Computed values

Q: What does r²SCAN give for BiNbLi2O6 (space group R-3, No. 148)?
A: The volume is 11.2 Å³/atom.